Ga3SeS2 [C2/m, monoclinic], +0.8% biaxial strain in the (010) plane by DFT-LDA → directionally averaged hole effective mass (harmonic mean) 0.302 m₀
BaSrTi2O6 (BST 50/50) [R3m, rhombohedral] by HSEsol → computed band gap 3.45 eV [observed: Ba0.5Sr0.5TiO3 (alloy, Pm-3m): optical gap 3.05 eV (film, spin-coated at 5500 rpm on Si, annealed at 850 C, Tauc plot from reflectance)]
2H-barium manganese trioxide [P6_3/mmc, hexagonal], -0.75% biaxial strain in the (0001) plane by DFT (PBEsol) → net spin moment 0.60 μB/atom
InAlPSb [P3m1, trigonal] by hybrid DFT (HSE06) → computed band gap 0.59 eV
CoRuAl2 [P4/mmm, tetragonal], +3% uniaxial strain along [001], other dimensions held by DFT (PBEsol) → N(E) within ~0.2 eV of E_F 0.555 states/eV per atom, average Fermi velocity 3.951 10⁵ m/s, total energy per atom referenced to zero strain 11.08 meV atom⁻¹, uniaxial normal stress (compression negative) 9.148 GPa
GeZr4O10 [I4/mmm], at 16 GPa by DFT (PBEsol) → unit-cell parameter a 3.481 angstrom, c-axis lattice parameter 24.67 angstrom, density 6.637 g/cm^3, average distance from each atom to its closest neighbor 2.125 angstrom, minimum first-shell distance around O 2.091 angstrom, maximum distance from O to its first-shell neighbors 2.510 angstrom
Co4GeAs [P-6m2, hexagonal] by SevenNet-0 (machine-learned potential) → cell volume per atom 11.7 Å³/atom
InGaAlSb3 [P3m1, trigonal] by DFT (PBE) (remark: doubtful) → C44 21.70 GPa, Poisson's ratio ν_H in the Hill approximation 0.290, empirical-model Hv 3.159 GPa, longitudinal wave speed c_L in a polycrystal 3.778 km s⁻¹, v_t (polycrystal) 2.055 km s⁻¹, Debye characteristic temperature from elastic data 214.5 K